Calculated properties

With PBEsol (partly with r2SCAN force constants) + T-matrix and Boltzmann transport, we obtain for Ca on Zn's site in ZnInGaO4 (R3m) (ordered model, neutral, 1e20 defects/cm³) (remark: the same calculation in r2SCAN missed its lab check; the real, disordered material conducts heat much less well) an average phonon-defect relaxation rate 1/τ at 1.5 THz, mass mismatch only of 0.085 ns⁻¹ and an average phonon-defect relaxation rate 1/τ at 2 THz, mass mismatch only of 0.33 ns⁻¹. Calculations on a substitutional S impurity at the C site (SC) in 3C-carborundum (charge +1, 1 unpaired electron, no free-carrier scattering, 1e20 defects/cm³) with PBEsol (partly with r2SCAN force constants) + T-matrix and Boltzmann transport (remark: the same calculation in r2SCAN missed its lab check on dopants that give free carriers; leaves out scattering by the defect's spin or reorientation) yield an average phonon-defect relaxation rate 1/τ at 2 THz, mass mismatch only of 0.040 ns⁻¹, an average phonon-defect relaxation rate 1/τ at 3 THz, mass mismatch only of 0.23 ns⁻¹, an average phonon-defect relaxation rate 1/τ at 4 THz, mass mismatch only of 0.86 ns⁻¹, an average phonon-defect relaxation rate 1/τ at 6 THz, mass mismatch only of 7.5 ns⁻¹, an average phonon-defect relaxation rate 1/τ at 8 THz, mass mismatch only of 32 ns⁻¹ and an average phonon-defect relaxation rate 1/τ at 12 THz, mass mismatch only of 16 ns⁻¹. Calculations on a substitutional K impurity at the Ga site (KGa) in β-gallium sesquioxide (octahedral Ga site, charge -2, no free-carrier scattering, 1e20 defects/cm³) with PBEsol (partly with r2SCAN force constants) + T-matrix and Boltzmann transport (remark: the same calculation in r2SCAN missed its lab check on dopants that give free carriers) yield an average phonon-defect relaxation rate 1/τ at 1.5 THz, mass mismatch only of 0.089 ns⁻¹, an average phonon-defect relaxation rate 1/τ at 2 THz, mass mismatch only of 0.33 ns⁻¹, an average phonon-defect relaxation rate 1/τ at 3 THz, mass mismatch only of 1.3 ns⁻¹, an average phonon-defect relaxation rate 1/τ at 4 THz, mass mismatch only of 9.2 ns⁻¹ and an average phonon-defect relaxation rate 1/τ at 6 THz, mass mismatch only of 21 ns⁻¹.